Computed values

crystal	space group	case	method	remark	result
rock-salt ZrN	Fm-3m	(001) surface, 9.2 Å film	LDA	-	DOS within ~0.2 eV of EF 0.445 states/eV per atom
AlGa2As3	Cmc2_1	-	HSE06@PBE	-	calculated direct gap Eg,dir 1.723 eV
InGaAlAs3	Pmm2	-	HSEsol	-	calculated widest gap in the density of states around EF 1.496 eV; calculated energy gap between occupied and unoccupied states 1.496 eV
WMo(1 0 0)	Cmmm	7.9 Å thick film	PBEsol	-	E_vac − EF 4.15 eV
Ag2AuIn	F222	-	PET-OMat-S (machine-learned potential)	-	cell volume per atom 18.9 A^3/atom
MoCo	P4/mmm	-	PBEsol	doubtful	DOS within ~0.2 eV of EF 0.625 states/eV per atom
WMo2Si6	C222	neutral vacant Mo site (Va_Mo), relative to the pure elements, supercell of 36 atoms	PBE	doubtful: it includes the strain energy of another functional's geometry	defect formation energy 2.63 eV
NaCrSe2	R-3m	neutral Cr vacancy, 28-atom cell	r2SCAN+rVV10	-	net magnetic moment of the simulation cell (spin only) 15 μB; maximum local spin moment 3.018 μB
byströmite (MgSb2O6)	-	neutral vacant Sb site (Va_Sb), supercell of 36 atoms	PBEsol	-	avg. 1NN radial relaxation around the defect (+ outward, − inward) 0.077 Å; largest atomic shift in the host crystal 0.108 Å
PbSi2Ge2C5	R3m	-	PBEsol	-	E_mix (ref. PbSi4C5 and PbGe4C5, both R3m) 17.04 meV per atom
3R-MoSSe	-	2D form, thickness 1 layer	PBE+D3(BJ)	-	formation energy -0.74 eV atom⁻¹
CsScCl3	P6_3/mmc	neutral vacant Cl site (Va_Cl), relative to the pure elements, supercell of 30 atoms	PET-OMAD-S (machine-learned potential)	-	defect formation energy 4.36 eV
HfZr4O10	I4/m	Nb replacing Hf (Nb_Hf), 1 of 4 replaced	WC	doubtful: it includes the strain energy of another functional's geometry	ΔE_sub 3.62 eV
ZrGa2-type TiAl2(1 0 0)	-	5.9 Å thick film	r2SCAN	doubtful: it includes the strain energy of another functional's geometry	specific surface energy 1.88 J/m^2
ZnGeN2	P3m1	(11-20) surface, 6.4 Å film	PBEsol	-	specific surface energy 1.23 J/m^2
Ba2ZrTiO6	Fm-3m	-	r2SCAN	-	cell volume per atom 13.8 A^3/atom